W diffusion along the (10-12)[1-210] symmetric tilt grain boundary in hcp Ru; RPBE (remark: the same calculation in r2SCAN missed its lab check); segregation energy from its most stable site in bulk Ru (negative if bound) -0.17 eV